V_Ga near the interface of Al2O3 with the As-terminated (001) face of In0.5Ga0.5As, 5.4 Å from interface 1 toward the In0.5Ga0.5As bulk, top As-terminated (001) In0.5Ga0.5As/Al2O3 boundary, bonds to 4 As
functional: HISS
remark: one site in one model; one charge is only metastable; the defect moves or rebonds away from this site; the same calculation in HSE06 missed its lab check
+2/+1 CTL relative to the In0.5Ga0.5As VBM: -0.19 eV